First-principles data

crystal; symmetry; system; theory; remark; result; experiment
LiIr4Al3; I4/mmm; -; r²SCAN+rVV10; -; "D_calc 13.75 g/cm^3; energy relative to competing phases 12 meV/atom; cohesive energy 6.27 eV/atom; density of states at the Fermi level 0.21 per eV per atom"; -
K3TaF8; P6_3mc; -; r²SCAN+rVV10; -; net spin moment 0.00 μB per atom; -
Cd(NH3)2Cl2; C2/m; -; r²SCAN+rVV10; -; "modulus of elasticity in shear 11 GPa; Young's modulus 28 GPa"; -
CuZn2InSe4; I-42m; -; HSE06; -; "computed minimum direct energy gap 1.44 eV; computed energy gap including spin-orbit interaction 1.34 eV"; -
Pt8Al(311) surface; C2/m; -; r2SCAN; -; ΔE_ads of undissociated H2O at the r²SCAN level -0.77 eV; -
RbLi4Ti16Ga14Al4; P4/mmm; -; r²SCAN+rVV10; -; "average surface energy of the equilibrium crystal shape 0.40 J/m^2; largest {hkl} Wulff area fraction 83 %; flatness of the equilibrium crystal habit 9.04; elongation ratio of the Wulff shape 1; sphericity of the equilibrium crystal shape 0.46"; -
Th2O2Se; P-3m1; -; r2SCAN; -; cell volume per atom 19.3 Å³ per atom; -
SiTe2; I-42d; -; r²SCAN+rVV10; -; "D_calc 4.73 g/cm^3; energy relative to competing phases 3 meV/atom; cohesive energy 3.35 eV/atom"; SiTe2 (CdI2 type, P-3m1): density 4.39 g/cm³ (pycnometry)
NaSr3GeSe3; I-43m; -; r2SCAN; -; net spin moment 0.00 μB per atom; -
BaHf6N9; R-3; temperature: 1200; PET-MAD, by classical dynamics at 300 K; -; linear thermal expansion coefficient at 300 K from molecular dynamics with a universal interatomic potential 8.8 ppm/°C; -
Sc2Hf3Ir3Cu2Sn2Sb3; R3m; (11-20) surface; r2SCAN; -; specific surface energy 1.72 J/m^2; -
La4GeN3; P2_1/m; -; r2SCAN; -; formation energy per atom -1.35 eV/atom; -
ThB2C(11-23) surface; R-3m; -; r2SCAN; -; specific surface energy 1.76 J/m^2; -
HfGe7Si4Se24; P1; -; r²SCAN+rVV10; -; "D_calc 4.62 g/cm^3; energy relative to competing phases 44 meV/atom; cohesive energy 3.74 eV/atom"; -
KBe6IBr12; R-3; (4-3-11) surface; r²SCAN+rVV10; -; "CO adsorption energy with the functional used in this calculation -0.86 eV; internal bond length r of CO(ads) 1.123 Å"; -
PaCoSn; F-43m; -; r2SCAN; -; formation energy per atom -0.39 eV/atom; -
Ga8Al8GeSi3Sb8Te4; P222; (102) surface; r²SCAN+rVV10; -; specific surface energy 0.76 J/m^2; -
Au; Pmmm; -; r²SCAN+rVV10; -; net spin moment 0.00 μB per atom; -
Ba4AgHgGeSb; P4/mmm; (312) surface; r2SCAN; -; specific surface energy 0.51 J/m^2; -
Ba6PbGe14Si9O54; Pm; -; r2SCAN; -; cell volume per atom 13.8 Å³ per atom; -
Ba2Sr2Hf3Nb4O15(100) surface; P4/mmm; -; r2SCAN; -; specific surface energy 1.31 J/m^2; -
MAX-phase Hf2SnN(10-11) surface; -; -; r2SCAN; -; specific surface energy 1.33 J/m^2; -
ScNi3; Pmc21; (101) surface; r2SCAN; -; specific surface energy 2.08 J/m^2; -
Ho2Co2Al; Immm; -; r2SCAN; 4f moments left out; net spin moment 0.00 μB per atom; -